Relaxed structures from a DFT study of the etch step (*NH)SiF2(CH3) + HCl(g) → *NH2 + SiClF2(CH3)(g) (HCl breaking the last Si-N back bond) on α-cristobalite SiO2(101) with 4.9 single silanols per nm²

They can include metastable forms, forms that only their symmetry keeps from distorting, and reference structures, such as a clean host or a free molecule. Many lattices were held, and may come from another functional. Learned potentials proposed many of the starting structures, and made any amorphous part.

A slab (1 C, 2 F, 19 H, 1 N, 63 O and 33 Si atoms), relaxed in r2SCAN+rVV10 with the first 40 atoms held:
119
Lattice="12.8567 0 0 -2.0524 12.6918 0 0 0 27.5" pbc="T T F"
H 7.08 2.814 6
H 3.353 5.987 6
H -0.375 9.16 6
H 8.755 12.333 6
H 1.73 0.184 6.474
H 10.859 3.357 6.474
H 7.132 6.53 6.474
H 3.405 9.703 6.474
O 5.86 1.102 7.332
O 2.133 4.275 7.332
O 11.262 7.448 7.332
O 7.535 10.621 7.332
Si 6.589 2.542 7.355
Si 2.862 5.715 7.355
Si -0.866 8.888 7.355
Si 8.264 12.061 7.355
Si 2.254 0.295 7.843
O 9.267 0.518 7.773
Si 11.383 3.467 7.843
O 5.539 3.691 7.773
Si 7.656 6.64 7.843
O 1.812 6.864 7.773
Si 3.929 9.813 7.843
O 10.941 10.037 7.773
O 0 2.816 7.898
O 9.129 5.989 7.898
O 5.402 9.162 7.898
O 1.675 12.335 7.898
Si 5.232 0.017 8.345
O 2.383 1.84 8.29
Si 1.505 3.19 8.345
O 11.512 5.013 8.29
Si 10.634 6.363 8.345
O 7.785 8.186 8.29
Si 6.907 9.536 8.345
O 4.058 11.358 8.29
O 7.806 2.577 8.414
O 4.078 5.75 8.414
O 0.351 8.923 8.414
O 9.481 12.096 8.414
Si 10.775 11.237 8.85
Si 9.107 1.719 8.854
O 10.409 2.676 8.864
Si 5.379 4.893 8.852
O 6.681 5.85 8.865
Si 1.651 8.066 8.856
O 2.954 9.022 8.866
O -0.773 12.187 8.868
O 5.234 0.636 9.836
O 1.534 3.826 9.827
O 10.672 7.011 9.82
O 6.93 10.18 9.823
O 5.195 4.316 10.35
O 10.524 10.657 10.335
O 8.93 1.151 10.357
O 1.467 7.501 10.361
O 0.112 2.131 11.241
O 9.214 5.33 11.208
O 5.456 8.536 11.238
Si 4.595 0.42 11.301
Si 0.871 3.563 11.269
Si 9.995 6.749 11.253
Si 6.264 9.941 11.267
O 1.736 11.706 11.32
O 3.596 1.646 11.634
O -0.167 4.759 11.597
O 8.964 7.944 11.588
O 5.267 11.158 11.617
Si 9.414 1.367 11.89
Si 5.678 4.544 11.88
Si 1.93 7.695 11.903
Si 11.046 10.83 11.856
O -0.341 10.184 11.988
O 10.884 0.751 12.141
O 7.149 3.932 12.133
O 5.801 6.115 12.236
O 3.409 7.099 12.151
O 9.534 2.933 12.269
O 2.025 9.253 12.324
O -1.667 12.387 12.26
O 5.784 0.457 12.396
Si 12.44 1.092 12.378
O 2.022 3.605 12.404
Si 8.697 4.309 12.363
O 11.149 6.76 12.387
Si 4.957 7.484 12.373
O 7.428 9.937 12.391
Si 1.165 10.621 12.381
Si -0.391 5.887 12.74
Si 8.739 9.059 12.743
O 8.359 0.6 12.844
Si 3.362 2.775 12.776
O 4.627 3.783 12.842
O 0.884 6.878 12.833
O 10.019 10.045 12.836
Si 5.043 12.276 12.771
O -0.171 1.769 13.842
O 8.927 5.022 13.815
O 5.203 8.154 13.841
O 1.257 11.322 13.84
H 9.837 4.979 14.148
H 0.736 1.712 14.179
O 3.027 2.107 14.216
O -0.751 5.167 14.159
H 6.12 8.121 14.155
O 8.386 8.318 14.153
H 5.042 10.477 14.22
H -0.368 4.296 14.32
H 8.71 7.414 14.262
N 4.79 11.464 14.251
H 3.673 1.498 14.597
H 1.51 10.801 14.608
F 5.329 0.637 15.385
Si 4.052 11.962 15.688
F 2.919 10.904 16.091
H 7.943 0.278 16.925
C 5.143 12.202 17.138
H 5.675 11.276 17.374
H 4.575 12.504 18.022

A slab (1 C, 1 Cl, 2 F, 20 H, 1 N, 63 O and 33 Si atoms), relaxed in r2SCAN+rVV10 with the first 40 atoms held:
121
Lattice="12.8567 0 0 -2.0524 12.6918 0 0 0 27.5" pbc="T T F"
H 7.08 2.814 6
H 3.353 5.987 6
H -0.375 9.16 6
H 8.755 12.333 6
H 1.73 0.184 6.474
H 10.859 3.357 6.474
H 7.132 6.53 6.474
H 3.405 9.703 6.474
O 5.86 1.102 7.332
O 2.133 4.275 7.332
O 11.262 7.448 7.332
O 7.535 10.621 7.332
Si 6.589 2.542 7.355
Si 2.862 5.715 7.355
Si -0.866 8.888 7.355
Si 8.264 12.061 7.355
Si 2.254 0.295 7.843
O 9.267 0.518 7.773
Si 11.383 3.467 7.843
O 5.539 3.691 7.773
Si 7.656 6.64 7.843
O 1.812 6.864 7.773
Si 3.929 9.813 7.843
O 10.941 10.037 7.773
O 0 2.816 7.898
O 9.129 5.989 7.898
O 5.402 9.162 7.898
O 1.675 12.335 7.898
Si 5.232 0.017 8.345
O 2.383 1.84 8.29
Si 1.505 3.19 8.345
O 11.512 5.013 8.29
Si 10.634 6.363 8.345
O 7.785 8.186 8.29
Si 6.907 9.536 8.345
O 4.058 11.358 8.29
O 7.806 2.577 8.414
O 4.078 5.75 8.414
O 0.351 8.923 8.414
O 9.481 12.096 8.414
Si 9.11 1.722 8.851
O 10.41 2.678 8.866
Si 5.379 4.892 8.853
O 6.68 5.85 8.864
Si 1.65 8.062 8.852
O 2.951 9.023 8.867
Si 10.779 11.237 8.852
O -0.771 12.189 8.868
O 5.222 0.656 9.823
O 1.542 3.829 9.826
O 10.674 7.012 9.818
O 6.893 10.185 9.83
O 5.2 4.311 10.349
O 1.456 7.461 10.339
O 10.562 10.658 10.345
O 8.944 1.155 10.358
O 0.156 2.117 11.241
O 9.228 5.326 11.207
Si 4.577 0.431 11.28
Si 0.896 3.558 11.276
Si 10.007 6.746 11.257
O 5.48 8.501 11.255
Si 6.271 9.911 11.292
O 1.781 11.683 11.313
O 3.566 1.627 11.642
O -0.156 4.739 11.613
O 8.982 7.944 11.593
O 5.243 11.1 11.71
Si 9.466 1.373 11.88
Si 5.698 4.519 11.878
Si 1.947 7.648 11.871
Si 11.067 10.827 11.874
O 10.928 0.752 12.122
O 7.173 3.903 12.106
O 3.423 7.042 12.097
O -0.318 10.18 12.052
O 2.061 9.216 12.244
O 5.8 0.489 12.341
O 9.563 2.932 12.276
O 5.821 6.084 12.255
O -1.632 12.381 12.282
Si 12.482 1.092 12.388
O 2.049 3.61 12.41
Si 8.713 4.303 12.362
O 11.169 6.755 12.382
Si 4.959 7.444 12.38
O 7.452 9.936 12.39
Si 1.214 10.584 12.357
Si -0.379 5.875 12.748
Si 5.06 12.343 12.717
O 8.41 0.58 12.822
Si 3.372 2.759 12.8
O 4.663 3.736 12.838
O 0.903 6.862 12.826
Si 8.757 9.051 12.759
O 10.038 10.04 12.842
O -0.138 1.778 13.843
O 8.921 5.02 13.812
O 5.127 8.114 13.85
O 1.464 11.254 13.82
H 0.758 1.715 14.207
O 3.053 2.096 14.235
H 9.809 4.944 14.191
O -0.745 5.182 14.174
H 6.017 8.108 14.229
O 8.405 8.313 14.162
H 8.724 7.411 14.287
H 3.702 11.384 14.317
H -0.333 4.336 14.385
N 4.665 11.744 14.354
H 6.864 2.485 14.504
H 1.034 10.89 14.598
H 5.297 10.996 14.646
H 3.754 1.578 14.675
F 5.14 0.663 15.274
C 7.235 2.141 15.475
H 8.303 2.325 15.551
Si 6.751 0.371 15.756
Cl 6.76 12.303 16.119
H 6.71 2.739 16.23
F 4.203 12.475 17.156

A slab (1 C, 1 Cl, 2 F, 20 H, 1 N, 63 O and 33 Si atoms), relaxed in r2SCAN+rVV10 with the first 40 atoms held:
121
Lattice="12.8567 0 0 -2.0524 12.6918 0 0 0 27.5" pbc="T T F"
H 7.08 2.814 6
H 3.353 5.987 6
H -0.375 9.16 6
H 8.755 12.333 6
H 1.73 0.184 6.474
H 10.859 3.357 6.474
H 7.132 6.53 6.474
H 3.405 9.703 6.474
O 5.86 1.102 7.332
O 2.133 4.275 7.332
O 11.262 7.448 7.332
O 7.535 10.621 7.332
Si 6.589 2.542 7.355
Si 2.862 5.715 7.355
Si -0.866 8.888 7.355
Si 8.264 12.061 7.355
Si 2.254 0.295 7.843
O 9.267 0.518 7.773
Si 11.383 3.467 7.843
O 5.539 3.691 7.773
Si 7.656 6.64 7.843
O 1.812 6.864 7.773
Si 3.929 9.813 7.843
O 10.941 10.037 7.773
O 0 2.816 7.898
O 9.129 5.989 7.898
O 5.402 9.162 7.898
O 1.675 12.335 7.898
Si 5.232 0.017 8.345
O 2.383 1.84 8.29
Si 1.505 3.19 8.345
O 11.512 5.013 8.29
Si 10.634 6.363 8.345
O 7.785 8.186 8.29
Si 6.907 9.536 8.345
O 4.058 11.358 8.29
O 7.806 2.577 8.414
O 4.078 5.75 8.414
O 0.351 8.923 8.414
O 9.481 12.096 8.414
Si 9.108 1.721 8.849
Si 10.777 11.238 8.848
O 10.409 2.679 8.864
Si 5.378 4.891 8.852
O 6.68 5.848 8.864
Si 1.65 8.064 8.853
O 2.952 9.021 8.866
O -0.772 12.189 8.867
O 5.244 0.633 9.839
O 1.538 3.852 9.813
O 10.664 7.017 9.818
O 6.912 10.171 9.83
O 8.939 1.143 10.345
O 5.201 4.295 10.345
O 1.452 7.482 10.348
O 10.545 10.657 10.337
O 0.172 2.128 11.224
O 9.217 5.342 11.218
Si 4.624 0.413 11.312
Si 0.894 3.577 11.26
Si 9.998 6.76 11.259
O 5.47 8.549 11.303
Si 6.263 9.962 11.293
O 1.783 11.688 11.337
O 3.609 1.627 11.647
O -0.166 4.746 11.607
O 8.976 7.958 11.609
O 5.279 11.19 11.64
Si 9.461 1.363 11.862
Si 5.7 4.526 11.87
Si 1.945 7.662 11.882
Si 11.074 10.833 11.854
O -0.318 10.171 12.004
O 10.936 0.75 12.086
O 7.171 3.908 12.122
O 3.419 7.049 12.094
O 9.573 2.932 12.233
O 5.821 6.097 12.21
O 2.049 9.221 12.293
O -1.618 12.39 12.255
O 5.798 0.451 12.422
Si 12.485 1.095 12.357
O 2.065 3.641 12.371
Si 8.718 4.294 12.356
O 11.164 6.766 12.382
Si 4.955 7.452 12.386
O 7.454 9.972 12.393
Si 1.199 10.592 12.369
Si -0.385 5.885 12.741
O 8.432 0.596 12.837
Si 3.373 2.775 12.768
O 4.666 3.75 12.85
O 0.9 6.862 12.83
Si 8.755 9.086 12.753
O 10.047 10.06 12.839
Si 5.084 12.31 12.814
O -0.156 1.777 13.822
O 8.942 4.974 13.824
O 1.343 11.276 13.842
O 5.109 8.032 13.893
H 9.856 4.954 14.147
H 0.751 1.754 14.164
O 2.976 2.134 14.205
O -0.762 5.184 14.164
H 6.011 8.137 14.223
O 8.407 8.379 14.179
H 8.752 7.492 14.331
H -0.35 4.337 14.371
N 4.87 11.728 14.384
H 3.552 1.477 14.619
H 6.461 2.854 14.612
H 1.012 10.79 14.601
H 3.967 11.338 14.623
H 5.611 11.212 14.837
H 7.786 1.754 15.021
C 7.032 2.421 15.44
F 4.791 0.693 15.784
H 7.529 3.236 15.972
Si 5.917 1.523 16.565
F 5.085 2.534 17.455
Cl 6.84 0.234 17.827

A slab (1 C, 1 Cl, 2 F, 20 H, 1 N, 63 O and 33 Si atoms), relaxed in r2SCAN+rVV10 with the first 40 atoms held:
121
Lattice="12.8567 0 0 -2.0524 12.6918 0 0 0 27.5" pbc="T T F"
H 7.08 2.814 6
H 3.353 5.987 6
H -0.375 9.16 6
H 8.755 12.333 6
H 1.73 0.184 6.474
H 10.859 3.357 6.474
H 7.132 6.53 6.474
H 3.405 9.703 6.474
O 5.86 1.102 7.332
O 2.133 4.275 7.332
O 11.262 7.448 7.332
O 7.535 10.621 7.332
Si 6.589 2.542 7.355
Si 2.862 5.715 7.355
Si -0.866 8.888 7.355
Si 8.264 12.061 7.355
Si 2.254 0.295 7.843
O 9.267 0.518 7.773
Si 11.383 3.467 7.843
O 5.539 3.691 7.773
Si 7.656 6.64 7.843
O 1.812 6.864 7.773
Si 3.929 9.813 7.843
O 10.941 10.037 7.773
O 0 2.816 7.898
O 9.129 5.989 7.898
O 5.402 9.162 7.898
O 1.675 12.335 7.898
Si 5.232 0.017 8.345
O 2.383 1.84 8.29
Si 1.505 3.19 8.345
O 11.512 5.013 8.29
Si 10.634 6.363 8.345
O 7.785 8.186 8.29
Si 6.907 9.536 8.345
O 4.058 11.358 8.29
O 7.806 2.577 8.414
O 4.078 5.75 8.414
O 0.351 8.923 8.414
O 9.481 12.096 8.414
Si 9.109 1.72 8.847
Si 10.777 11.239 8.845
O 10.408 2.679 8.865
Si 5.377 4.89 8.853
O 6.68 5.847 8.866
Si 1.651 8.064 8.853
O 2.954 9.022 8.868
O -0.771 12.188 8.868
O 5.257 0.642 9.833
O 1.559 3.843 9.816
O 10.641 6.996 9.833
O 6.904 10.185 9.825
O 8.95 1.121 10.338
O 5.181 4.299 10.345
O 1.46 7.484 10.35
O 10.544 10.657 10.332
O 0.19 2.108 11.207
Si 4.657 0.385 11.306
Si 0.924 3.55 11.264
O 9.264 5.316 11.299
Si 10.039 6.736 11.307
O 5.576 8.454 11.267
Si 6.32 9.89 11.297
O 1.863 11.639 11.316
O -0.129 4.716 11.624
O 3.62 1.561 11.678
O 9.018 7.92 11.707
O 5.264 11.043 11.731
Si 9.498 1.333 11.848
Si -1.735 10.83 11.831
Si 5.719 4.466 11.865
Si 1.983 7.638 11.876
O -0.271 10.155 11.924
O 7.188 3.819 12.033
O 3.47 7.035 12.042
O 10.969 0.71 12.063
O 9.602 2.892 12.234
O -1.558 12.385 12.234
Si 12.515 1.071 12.341
O 5.85 6.025 12.266
O 2.087 9.192 12.316
Si 1.234 10.562 12.345
O 5.868 0.439 12.382
O 2.093 3.586 12.381
Si 8.712 4.235 12.376
O 11.24 6.75 12.388
Si 5.007 7.397 12.364
O 7.524 9.957 12.367
O 8.466 0.545 12.813
Si 3.397 2.722 12.79
O 4.697 3.684 12.848
Si -0.326 5.853 12.765
O 0.97 6.823 12.836
Si 8.828 9.097 12.8
O 10.118 10.074 12.844
Si 5.128 12.265 12.777
O -0.136 1.758 13.806
O 5.146 8.054 13.849
O 1.328 11.274 13.803
O 8.769 4.813 13.885
H 0.766 1.724 14.159
O 3.016 2.088 14.234
H 9.621 5.095 14.238
O -0.657 5.157 14.195
O 8.557 8.41 14.244
H -0.379 4.242 14.316
H 6.016 7.964 14.259
H 4.588 10.718 14.435
N 4.945 11.673 14.393
H 3.598 1.424 14.628
H 1.044 10.789 14.581
H 7.11 2.199 14.785
H 8.461 9.046 14.967
H 6.67 11.38 15.003
F 4.898 0.308 15.572
Cl 7.85 11.285 15.608
Si 6.472 0.015 15.667
H 8.437 1.473 15.7
C 7.354 1.613 15.677
H 7.058 2.2 16.55
F 4.568 11.885 17.012

A slab (1 C, 1 Cl, 2 F, 20 H, 1 N, 63 O and 33 Si atoms), relaxed in r2SCAN+rVV10 with the first 40 atoms held:
121
Lattice="12.8567 0 0 -2.0524 12.6918 0 0 0 27.5" pbc="T T F"
H 7.08 2.814 6
H 3.353 5.987 6
H -0.375 9.16 6
H 8.755 12.333 6
H 1.73 0.184 6.474
H 10.859 3.357 6.474
H 7.132 6.53 6.474
H 3.405 9.703 6.474
O 5.86 1.102 7.332
O 2.133 4.275 7.332
O 11.262 7.448 7.332
O 7.535 10.621 7.332
Si 6.589 2.542 7.355
Si 2.862 5.715 7.355
Si -0.866 8.888 7.355
Si 8.264 12.061 7.355
Si 2.254 0.295 7.843
O 9.267 0.518 7.773
Si 11.383 3.467 7.843
O 5.539 3.691 7.773
Si 7.656 6.64 7.843
O 1.812 6.864 7.773
Si 3.929 9.813 7.843
O 10.941 10.037 7.773
O 0 2.816 7.898
O 9.129 5.989 7.898
O 5.402 9.162 7.898
O 1.675 12.335 7.898
Si 5.232 0.017 8.345
O 2.383 1.84 8.29
Si 1.505 3.19 8.345
O 11.512 5.013 8.29
Si 10.634 6.363 8.345
O 7.785 8.186 8.29
Si 6.907 9.536 8.345
O 4.058 11.358 8.29
O 7.806 2.577 8.414
O 4.078 5.75 8.414
O 0.351 8.923 8.414
O 9.481 12.096 8.414
Si 9.109 1.722 8.847
O 10.41 2.678 8.864
Si 5.379 4.892 8.854
O 6.681 5.849 8.865
Si 1.65 8.065 8.855
O 2.953 9.021 8.868
Si 10.775 11.237 8.851
O -0.772 12.186 8.869
O 5.242 0.634 9.836
O 1.546 3.827 9.825
O 10.681 7.011 9.818
O 6.9 10.177 9.831
O 8.938 1.148 10.345
O 10.522 10.662 10.338
O 5.2 4.312 10.354
O 1.455 7.486 10.352
O 0.181 2.086 11.232
O 9.223 5.318 11.193
Si 4.619 0.391 11.303
Si 0.902 3.536 11.271
Si 10.007 6.736 11.251
O 5.493 8.486 11.256
Si 6.279 9.902 11.293
O 1.799 11.656 11.315
O -0.159 4.706 11.613
O 8.978 7.925 11.594
O 3.596 1.589 11.657
O 5.257 11.087 11.711
Si 9.46 1.369 11.862
Si 5.694 4.51 11.886
Si 1.935 7.653 11.891
Si 11.058 10.804 11.857
O -0.324 10.154 11.954
O 10.924 0.745 12.091
O 7.172 3.9 12.119
O 3.416 7.053 12.105
O 9.574 2.932 12.254
Si 8.717 4.295 12.349
O 5.804 6.073 12.277
O 2.032 9.209 12.324
O -1.644 12.354 12.291
O 5.816 0.441 12.391
Si 12.476 1.068 12.374
O 2.063 3.593 12.396
O 11.166 6.727 12.38
Si 4.955 7.443 12.383
O 7.463 9.917 12.391
Si 1.181 10.582 12.355
Si -0.382 5.846 12.744
O 8.402 0.605 12.811
Si 3.378 2.734 12.787
O 4.666 3.712 12.846
O 0.898 6.833 12.827
Si 8.763 9.031 12.765
O 10.059 9.998 12.84
Si 5.091 12.287 12.782
O -0.16 1.774 13.828
O 8.933 5.005 13.804
O 1.285 11.306 13.804
O 5.124 8.121 13.853
H 0.739 1.719 14.185
O 3.02 2.081 14.228
H 9.838 4.964 14.151
O -0.748 5.137 14.166
H 8.689 7.349 14.236
H 6.025 8.155 14.205
O 8.413 8.272 14.16
H -0.392 4.253 14.321
H 4.665 10.697 14.439
N 4.929 11.68 14.383
H 3.606 1.414 14.611
H 1.017 10.831 14.594
H 7.095 2.186 14.86
H 6.904 11.56 14.89
Cl 8.126 11.628 15.338
F 4.895 0.28 15.612
C 7.339 1.586 15.742
Si 4.419 12.67 15.687
H 8.423 1.451 15.77
H 7.031 2.15 16.626
F 4.579 11.817 17.011

A slab (1 C, 1 Cl, 2 F, 20 H, 1 N, 63 O and 33 Si atoms), relaxed in r2SCAN+rVV10 with the first 40 atoms held:
121
Lattice="12.8567 0 0 -2.0524 12.6918 0 0 0 27.5" pbc="T T F"
H 7.08 2.814 6
H 3.353 5.987 6
H -0.375 9.16 6
H 8.755 12.333 6
H 1.73 0.184 6.474
H 10.859 3.357 6.474
H 7.132 6.53 6.474
H 3.405 9.703 6.474
O 5.86 1.102 7.332
O 2.133 4.275 7.332
O 11.262 7.448 7.332
O 7.535 10.621 7.332
Si 6.589 2.542 7.355
Si 2.862 5.715 7.355
Si -0.866 8.888 7.355
Si 8.264 12.061 7.355
Si 2.254 0.295 7.843
O 9.267 0.518 7.773
Si 11.383 3.467 7.843
O 5.539 3.691 7.773
Si 7.656 6.64 7.843
O 1.812 6.864 7.773
Si 3.929 9.813 7.843
O 10.941 10.037 7.773
O 0 2.816 7.898
O 9.129 5.989 7.898
O 5.402 9.162 7.898
O 1.675 12.335 7.898
Si 5.232 0.017 8.345
O 2.383 1.84 8.29
Si 1.505 3.19 8.345
O 11.512 5.013 8.29
Si 10.634 6.363 8.345
O 7.785 8.186 8.29
Si 6.907 9.536 8.345
O 4.058 11.358 8.29
O 7.806 2.577 8.414
O 4.078 5.75 8.414
O 0.351 8.923 8.414
O 9.481 12.096 8.414
Si 9.11 1.722 8.846
O 10.41 2.679 8.865
Si 5.379 4.892 8.854
O 6.681 5.848 8.865
Si 1.65 8.065 8.855
O 2.953 9.021 8.868
Si 10.775 11.237 8.851
O -0.772 12.186 8.869
O 5.244 0.637 9.835
O 1.546 3.827 9.826
O 10.677 7.009 9.819
O 6.902 10.176 9.831
O 8.939 1.147 10.343
O 10.523 10.661 10.337
O 5.201 4.312 10.354
O 1.456 7.487 10.353
O 0.179 2.086 11.231
O 9.223 5.318 11.2
Si 4.62 0.388 11.301
Si 0.903 3.535 11.272
Si 10.008 6.735 11.254
O 5.505 8.479 11.259
Si 6.284 9.899 11.295
O 1.805 11.651 11.308
O -0.158 4.705 11.617
O 8.98 7.926 11.6
O 3.595 1.581 11.659
O 5.256 11.079 11.711
Si 9.461 1.365 11.86
Si 5.697 4.505 11.887
Si 1.939 7.651 11.891
O -0.319 10.152 11.95
Si 11.064 10.804 11.855
O 10.926 0.74 12.088
O 7.173 3.893 12.119
O 3.421 7.05 12.101
O 9.575 2.926 12.253
O 5.806 6.066 12.283
O 2.037 9.206 12.328
O -1.638 12.354 12.287
O 5.818 0.438 12.389
Si 12.478 1.066 12.372
O 2.064 3.588 12.398
Si 8.718 4.29 12.352
O 11.169 6.727 12.381
Si 4.959 7.438 12.384
O 7.468 9.921 12.393
Si 1.186 10.579 12.351
Si -0.38 5.847 12.746
O 8.405 0.597 12.807
Si 3.378 2.728 12.788
O 4.668 3.705 12.845
O 0.903 6.831 12.828
Si 8.769 9.035 12.768
O 10.066 10.001 12.842
Si 5.091 12.281 12.779
O -0.16 1.769 13.827
O 8.932 4.991 13.811
O 1.287 11.31 13.798
O 5.12 8.118 13.855
H 0.737 1.709 14.187
O 3.024 2.077 14.23
H 9.837 4.952 14.156
O -0.745 5.144 14.17
H 6.019 8.148 14.214
O 8.42 8.283 14.166
H -0.378 4.267 14.337
H 8.702 7.363 14.252
H 4.672 10.693 14.442
N 4.927 11.678 14.38
H 3.603 1.399 14.606
H 1.039 10.831 14.592
H 7.041 2.189 14.793
H 6.924 11.572 14.891
Cl 8.139 11.663 15.349
F 4.891 0.256 15.628
H 8.397 1.5 15.701
C 7.31 1.612 15.684
Si 4.421 12.679 15.677
H 7.001 2.188 16.56
F 4.621 11.854 17.014

A slab (1 C, 1 Cl, 2 F, 20 H, 1 N, 63 O and 33 Si atoms), relaxed in r2SCAN+rVV10 with the first 40 atoms held:
121
Lattice="12.8567 0 0 -2.0524 12.6918 0 0 0 27.5" pbc="T T F"
H 7.08 2.814 6
H 3.353 5.987 6
H -0.375 9.16 6
H 8.755 12.333 6
H 1.73 0.184 6.474
H 10.859 3.357 6.474
H 7.132 6.53 6.474
H 3.405 9.703 6.474
O 5.86 1.102 7.332
O 2.133 4.275 7.332
O 11.262 7.448 7.332
O 7.535 10.621 7.332
Si 6.589 2.542 7.355
Si 2.862 5.715 7.355
Si -0.866 8.888 7.355
Si 8.264 12.061 7.355
Si 2.254 0.295 7.843
O 9.267 0.518 7.773
Si 11.383 3.467 7.843
O 5.539 3.691 7.773
Si 7.656 6.64 7.843
O 1.812 6.864 7.773
Si 3.929 9.813 7.843
O 10.941 10.037 7.773
O 0 2.816 7.898
O 9.129 5.989 7.898
O 5.402 9.162 7.898
O 1.675 12.335 7.898
Si 5.232 0.017 8.345
O 2.383 1.84 8.29
Si 1.505 3.19 8.345
O 11.512 5.013 8.29
Si 10.634 6.363 8.345
O 7.785 8.186 8.29
Si 6.907 9.536 8.345
O 4.058 11.358 8.29
O 7.806 2.577 8.414
O 4.078 5.75 8.414
O 0.351 8.923 8.414
O 9.481 12.096 8.414
Si 9.105 1.72 8.852
O 10.409 2.674 8.866
Si 5.375 4.891 8.852
O 6.681 5.844 8.867
Si 1.652 8.069 8.855
O 2.957 9.021 8.866
Si 10.776 11.238 8.85
O -0.772 12.188 8.867
O 5.286 0.643 9.828
O 1.527 3.814 9.834
O 10.661 6.985 9.834
O 6.947 10.172 9.825
O 8.901 1.152 10.35
O 5.15 4.32 10.347
O 10.543 10.658 10.34
O 1.464 7.536 10.37
O 5.568 8.436 11.231
O 1.792 11.64 11.225
Si 4.635 0.363 11.271
O 0.119 2.128 11.271
Si 0.895 3.551 11.296
O 9.234 5.297 11.265
Si 10.035 6.705 11.291
Si 6.312 9.876 11.271
O 3.601 1.554 11.603
O 5.26 11.047 11.631
O -0.116 4.754 11.659
O 8.999 7.894 11.656
Si 9.41 1.323 11.878
Si 5.676 4.467 11.871
Si 1.963 7.708 11.903
Si 11.08 10.841 11.856
O 7.151 3.834 12.013
O -0.304 10.197 11.989
O 10.88 0.687 12.056
O 3.445 7.094 12.085
O 9.522 2.874 12.318
O 5.804 6.023 12.306
Si 1.209 10.627 12.348
O -1.643 12.396 12.265
O 5.799 0.367 12.394
Si 12.412 1.077 12.374
O 2.076 3.541 12.403
Si 8.674 4.245 12.37
O 11.198 6.71 12.409
Si 4.994 7.419 12.361
O 2.069 9.26 12.368
O 7.481 9.908 12.386
O 8.374 0.521 12.827
Si 3.387 2.667 12.762
O 4.66 3.666 12.843
Si -0.316 5.889 12.807
O 0.94 6.904 12.849
Si 8.801 9.05 12.766
O 10.069 10.049 12.845
Si 5.069 12.19 12.763
O 5.187 8.12 13.826
O 1.298 11.443 13.759
O 12.504 1.716 13.861
O 8.864 4.851 13.865
H 8.691 5.786 14.029
H 3.199 0.947 14.161
H 0.517 1.945 14.21
O 3.133 1.913 14.181
H 6.073 8.032 14.202
O 8.528 8.269 14.174
H 4.899 10.376 14.189
O -0.434 5.25 14.284
N 4.859 11.393 14.258
H 11.692 4.645 14.45
H 1.663 11.033 14.551
H 8.532 8.806 14.982
H 5.682 1.575 15.057
H 7.384 1.585 15.546
Si 4.37 12.041 15.738
C 6.398 1.174 15.781
F 2.94 11.438 16.142
Cl 8.341 10.438 16.609
H 7.096 10.776 16.667
H 6.105 1.531 16.771
F 5.322 11.449 16.891
